Computed values

An O atom (neighbours In at 2.07 Å (which has 5 O), In at 2.12 Å (6 O), In at 2.14 Å (6 O)) in amorphous oxide with a metal composition of In:Ga:Zn = 10:1:1 (defect-free quenched configuration #7, spectral broadening 1 eV, measured ZnO peak used as the energy calibration standard) was studied in r²SCAN with half a core hole (remark: not checked against measurements; a learned potential made the glass), where its O K-edge XANES peak height (absolute cross section, peak 1 of 4) equals 0.95 Mb, its X-ray absorption cross-section σ at the 2nd of 4 O K-edge peaks equals 0.93 Mb, its O K-edge absorption cross section at the 3rd of 4 peaks equals 0.93 Mb and its O K-edge NEXAFS peak height (absolute cross section, 4th of 4 peaks) equals 0.44 Mb. Within r²SCAN+rVV10, one H atom on freestanding graphene with a di-vacancy (at its landing site) is found to have a wavenumber of the guest's highest vibration in the harmonic approximation (sheet immobilised) of 2845 cm^-1, a harmonic frequency of the adsorbate's 2nd highest mode (frozen substrate) of 1122 cm^-1 and a 3rd largest harmonic wavenumber from the guest-only partial Hessian (sheet fixed) of 990 cm^-1. The recoil ejection of Si from the surface of (2×1)-reconstructed silicon (100) surface with one fluorine atom bonded to each dimer atom (θ = 0° kick along the outward normal to Si, 13.61 eV, anchored by 4 Si-Si bonds, 2.71 Å below the highest atom, 1.18 nm² cell, 0 K, single trajectory) was studied in r²SCAN molecular dynamics, where its force on silicon directed back towards the surface at 5.68 fs equals 5.21 eV/Å, its force on silicon directed back towards the surface at 11.96 fs equals 5.00 eV/Å, its force on silicon directed back towards the surface at 17.87 fs equals 3.66 eV/Å, its force on silicon directed back towards the surface at 25.79 fs equals 3.25 eV/Å, its force on silicon directed back towards the surface at 34.72 fs equals 1.53 eV/Å and its force on silicon directed back towards the surface at 44.52 fs equals 1.40 eV/Å. the Ge wet-etch step modeled by Ge-Ge cleavage of the Ge(OH)F2-GeH3 cluster with HF in water (3 extra explicit H2O, [etchant] = 1 M, associative alternative to the lowest pathway found) was studied in ωB97M-V/C-PCM//B3LYP-D4 (remark: this method missed its lab check; ωB97M-V's barriers for Ge and SiGe are far above those from measured etch rates), where its activation free energy at 25 °C (largest rise from the reactants or any earlier minimum) equals 204.4 kJ mol⁻¹. Within rev-vdW-DF2 with HSE06 band edges, a vanadium atom occupying a Pb lattice site in orthorhombic O3PbZr (at the 4h Wyckoff position, 8-fold O coordination averaging 2.73 Å, pure elements as reservoirs) (remark: not checked against measurements) is found to have a formation energy (EF = Eg/2) of -0.99 eV and an equilibrium charge state for a mid-gap Fermi level of 2 e. F on O's site next to Hf on La's site in hexagonal La2O3 (P-3m1) (charge -1, spin 1/2, on the O site with 6 La at a mean 2.73 Å, about C1 symmetry, nucleus: F with 5 La at 2.59 to 2.95 Å and 2 O at 2.92 to 2.97 Å, part of the defect, 2.76 Å from the atom with the most spin) was studied in r²SCAN on HSE06 geometries (remark: the cell is far too small for this state; in a test radical the isotropic part was over 25% off the all-electron value), where its a_iso(¹⁹F) equals 8.19 MHz and its anisotropic ¹⁹F hyperfine constant b (A∥ = a + 2b) equals 0.76 MHz. Within HSE06 ΔSCF on r²SCAN geometries, an O atom (neighbours Ga at 1.81 Å (which has 4 O), Ga at 1.91 Å (3 O), Zn at 1.94 Å (4 O); 3.16 Å from the defect) at an O vacancy (charge 0; the missing O was bonded to 3 Ga; nearest metals Ga at 1.6 Å, Ga at 1.6 Å, Ga at 2.9 Å, Zn at 3.7 Å and Ga at 3.7 Å) in amorphous Ga-Zn oxide (Ga:Zn = 5:1) (remark: not checked against measurements; a learned potential made the glass) is found to have an O 1s XPS binding energy shift vs. the mean over O atoms in the defect-free film of -0.75 eV. Within rev-vdW-DF2, the band of the Si-O stretch of OH bonded to Ru and Si (mixed with the Si-O stretch of OH bonded to Si; one mode per cell) at the reacting site before the step O-H* + O-Ru(C5H5)* → (O)2Ru* + CpH (earlier: RuCp2 binds at O-H and loses Cp as CpH) on amorphous SiO2 surface model (OH coverage = 4.1 nm⁻²) (cell covering 1.5 square nanometres) (remark: not checked against measurements; one small patch, and a learned potential made the glass) is found to have an absolute IR intensity A per cell (E-field perpendicular to the surface) of 9.6 km/mol. an AgBiP2S6 monolayer with the CuInP2S6 prototype structure (upward dipole, relaxed starting from a polar structure) was studied in r²SCAN+rVV10 (remark: not checked against measurements; it has no polar well), where its calculated VBM–CBM gap equals 2.23 eV. An O atom (bonded to 3 In; 3.14 Å from the defect) at an O vacancy with one H 3.7 Å away (charge -1; as H on metal; the missing O was bonded to 1 In, 1 Ga and 2 Zn; the metals nearest to the vacant site are Zn at 1.6 Å, In at 2.0 Å, In at 2.2 Å, Zn at 2.3 Å and Ga at 3.0 Å) in amorphous oxide with a metal composition of In:Ga:Zn = 4:2:3 was studied in r²SCAN (remark: not checked against measurements; a learned potential made the glass; it may ionize in a larger cell; metals trap two of the electrons, and in HSE06 such forms are almost never as stable as charge +1; without the cell's charged background, about 0.2 eV higher per unit of positive charge; with the core hole its sign may differ), where its ΔEB(O 1s, initial state) with respect to the pristine-film O average equals -0.26 eV and its O 1s binding energy shift in the initial-state approximation, relative to the same atom without the defect equals 0.07 eV. Within ωB97M-V/SMD//B3LYP-D4, the second intermediate in the aqueous cleavage of the Si-As bond of SiH2(OH)-AsH2 (a cluster model of arsenic-doped silicon) by water (helped by NH3) (3 further explicit waters, etchant at 1 mol/L, associative path; at this point: with the bond broken and a new group on the center) is found to have an IAO-derived charge of the silicon center of 1.36 e and an IAO atomic charge on the departing As atom of -0.67 e. gaseous ZnCl(OtBu) (name: (tert-butoxo)chlorozinc) was studied in G0W0@ωB97X-D3(BJ)//ωB97X-D3(BJ), where its binding energy of the occupied level numbered 1 from the HOMO, degenerate sets counted once equals 10.0 eV. Within PBEsol on r²SCAN+rVV10 geometries, (001)-oriented tetragonal P4mm BaTiO3 sandwiched between SrO-terminated SrRuO3(001) (bottom) and Pd(001) (top), with the electrodes shorted (thickness 17 cation planes, TiO2 ending, SrRuO3 (cubic perovskite) and Pd (fcc) strained to fit the film, abrupt monodomain, downward polarization) (remark: the same calculation in HSE06 missed its lab check; sensitive to spin; a band edge is near the Fermi level in r2SCAN+rVV10, so carriers may spill into the film) is found to have an electron Schottky barrier height with polarization pointing away from the interface of 0.38 eV, a Φn (P pointing toward the interface) of -0.01 eV, a depth of the valence-band maximum below the electrode Fermi level (P away from the interface) of 1.44 eV and an EF − EV at the interface that the polarisation points towards of 1.82 eV. Within LAK on r²SCAN geometries, an O atom (bonded to 1 In and 2 Ga at 1.86 to 2.19 Å) in amorphous oxide of In and Ga in the atomic ratio 1:1 (defect-free, melt-quenched sample 7) (remark: such values missed their lab check; a learned potential made the glass) is found to have a ¹⁷O quadrupolar coupling constant C_Q of 5.94 MHz. Within ωB97M-V/SMD//B3LYP-D4, Si–H oxidation in SiH(GeH3)(OH)–H (SiGe model cluster) by HO2⁻(aq) (explicit solvation by 3 extra waters, 1 molar etchant, oxidation in more than one elementary step) (remark: this method missed its lab check) is found to have an electronic energy of the reactant complex relative to the isolated reactants of -66.3 kJ mol⁻¹, a relative electronic energy of TS1 (Si–O bond forming, separated reactants = 0) of -39.9 kJ mol⁻¹, a relative electronic energy of the adduct intermediate (separated reactants set to zero) of -67.3 kJ mol⁻¹ and a ΔEel(separated reactants → product complex) of -515.3 kJ mol⁻¹. C_N in AlN (orientationally averaged, 1×10²⁰ cm⁻³ defects in the +5 charge state, C displaced on relaxation into an interstitial–vacancy-like pair, without phonon–carrier scattering) was studied in PBEsol (partly with r²SCAN force constants) + T-matrix and Boltzmann transport (remark: the same calculation in r2SCAN missed its lab check on dopants that give free carriers; the defect's scattering is probably a little low), where its phonon thermal conductivity at 300 K with defect-induced force-constant changes but no mass difference equals 84.2 W/(m K).